Simulation summary

[r2SCAN with independent particles and HSE06's gap] Mg2Au3PaO6 (C2/m), gap: HSE06, wavelength: 589, thickness: 500: difference in optical absorption threshold between polarizations = 0.56 eV, abs. coeff. (589 nm) = 0.00 per μm, theoretical maximum solar cell efficiency for a film 500 nm thick = 4.5 %, ε∞ (IPA) = 5.62, reciprocal dispersive power = 12.2
[r2SCAN+rVV10 with independent particles and HSE06's gap] CuAlSiTe4 (I-4), gap: HSE06, wavelength: 589, thickness: 500: difference in optical absorption threshold between polarizations = 0.18 eV, abs. coeff. (589 nm) = 11.19 per μm, theoretical maximum solar cell efficiency for a film 500 nm thick = 22.9 %, ε∞ (IPA) = 9.21
[r2SCAN with independent particles and HSE06's gap] NaTeF5 (Cm), gap: HSE06, wavelength: 589, thickness: 500: difference in optical absorption threshold between polarizations = 0.05 eV, abs. coeff. (589 nm) = 0.00 per μm, ε∞ (IPA) = 2.30, reciprocal dispersive power = 48.8